DFT results

Crystal  Symmetry  Theory  Result  experimental value
CdAs  Pbca  r²SCAN shifted to the HSE06 gap  refractive index n along [100] at λ = 589 nm 5.47; refractive index at 589 nm for light polarized along b 4.19; n$_{c}$(589 nm) 4.50  -
CaC$_{2}$-III  C2/m  r²SCAN shifted to the HSE06 gap  refractive index at 589 nm for light polarized along b 1.85; refractive index n for 589 nm light polarised normal to (001) 2.03; refractive index n along [100] at λ = 589 nm 2.06  CaC2 (tetragonal, I4/mmm): refractive index 1.75 (at 589 nm, 298 K)
VNbMg$_{2}$O$_{6}$  R3  r²SCAN+U shifted to the HSE06 gap  ordinary-ray index of refraction at a wavelength of 589 nm 2.17; n$_{c}$(589 nm) 2.14  -
K₂ZnBr₄  P2₁  r²SCAN+rVV10 shifted to the HSE06 gap  refractive index at 589 nm for light polarized along b 1.74; principal refractive index at 589 nm (axis close to the bc-plane normal) 1.75; n (λ = 589 nm, E at 3° to c) 1.75  -
Np$_{2}$PdBaS$_{4}$  Cmcm  r²SCAN shifted to the HSE06 gap  refractive index n along [100] at λ = 589 nm 3.14; refractive index at 589 nm for light polarized along b 3.00; n$_{c}$(589 nm) 3.10  -
C$_{16}$H$_{16}$O$_{14}$U  P-1  r²SCAN+rVV10 shifted to the HSE06 gap  principal refractive index at 589 nm (57° from a) 1.60; n (λ = 589 nm, E at 46° to c) 1.91; refractive index at 589 nm in a direction 43° from the b axis 2.10  -
Mo$_{2}$LuKO$_{8}$  P-3m1  r²SCAN shifted to the HSE06 gap  ordinary-ray index of refraction at a wavelength of 589 nm 1.85; n$_{c}$(589 nm) 1.89  -
C$_{10}$H$_{9}$N$_{3}$O$_{2}$  P-1  r²SCAN+rVV10 shifted to the HSE06 gap  principal refractive index at 589 nm (37° from a) 1.54; refractive index at 589 nm in a direction 43° from the b axis 2.02; n (λ = 589 nm, E at 22° to c) 2.31  -